DFT results

DFT (r2SCAN) gives Zn substituting for Cu in Ti5CuSb2 (space group C2/c) (1 in 4) a substitutional energy of -0.46 eV.

MACE-MPA-0 (machine-learned potential) gives a neutral O vacancy (VO) (next to 2 Ru) in Ba3Ru2BiO9 (space group P-3m1) (30-atom cell, chemical potentials of the pure elements) a defect formation enthalpy ΔHf of 3.30 eV.

hybrid DFT (HSE06) gives Sc3Se (space group Pnma) a mean density of states in a window of roughly ±0.4 eV centred on EF of 0.655 states/eV per atom.

N12-SX predicts that a (010)-oriented K2CaSn2S4 surface (space group C2/m) (8.1 Å thick film) has a calculated VBM–CBM gap of 1.99 eV.

BEEF-vdW predicts that CoAg3Cu2 (space group P3m1) has a calculated VBM–CBM gap of 0.00 eV.

DFT (r2SCAN) predicts that a (100)-oriented VPt3 surface (space group P21/m) (9.4 Å thick film) has a mean nearest-neighbour (NN) spacing of 2.627 Å, a slab thickness between the outermost nuclei of 7.952 Å and a shortest nearest-neighbor distance of 2.532 Å.

DFT (r2SCAN) predicts that a neutral Ca-on-Te antisite in SrCaTe4 (space group P4/nbm) (24-atom cell) has a maximum displacement of a host atom from its unrelaxed position of 0.612 Å.

GAM predicts that AgAuAl (space group Fmm2) (remark: doubtful: it relaxed to a cell whose proportions differ from the given one's by over 8%) has a mean density of states in a window of roughly ±0.4 eV centred on EF of 0.261 states/eV per atom.

DFT-PBEsol gives In-site Pb (PbIn) in InGaB2P4 (space group Amm2) (on 1 of 4 sublattice sites) a substitutional energy of 1.73 eV.

HSEsol predicts that a (001)-oriented MgPd2As surface (space group Pnma) (8.4 Å thick film) has a calculated VBM–CBM gap of 0.00 eV.

hybrid DFT (HSE06) gives a neutral Si vacancy (VSi) (6-fold site) in Sr10Si10O (space group C2/m) (42-atom cell, chemical potentials of the pure elements) (remark: doubtful: it includes the strain energy of another functional's geometry) a defect formation enthalpy ΔHf of 1.56 eV.

MACE-MPA-0 (machine-learned potential) predicts that GaAl3P3Sb (space group R3m) has a Hill-averaged shear modulus GH of 40.25 GPa, a modulus of elasticity (Hill average) of 103.7 GPa, a C11 of 142.1 GPa, a C12 of 54.04 GPa, a C13 of 47.53 GPa and a C33 of 154.5 GPa.

DFT (r2SCAN) gives a (10-10)-oriented Zr2Ge surface (space group P-62m) (19.2 Å thick film) a work function of 3.64 eV.

optPBE-vdW predicts that a neutral Au vacancy (VAu) (5-fold site) in La2AgAu3Sn4 (space group P-4m2) (30 atoms per supercell) has a mean density of states in a window of roughly ±0.4 eV centred on EF of 0.443 states/eV per atom.

hybrid DFT (HSE06) predicts that a neutral S vacancy (VS) (site 3 of 4) in ZrMoS4 (space group P-3m1) (48-atom cell, chemical potentials of the pure elements) (remark: doubtful: it includes the strain energy of another functional's geometry) has a defect formation enthalpy ΔHf of 3.56 eV.

DFT (r2SCAN) gives a (001)-oriented CoCr2Se4 surface (space group C2/m) (5.4 Å thick film) (remark: doubtful: the cells may differ in a second way, such as a distortion that only some of them made, so their differences needn't come from the stated change) a surface energy per unit area of 1.15 J/m2.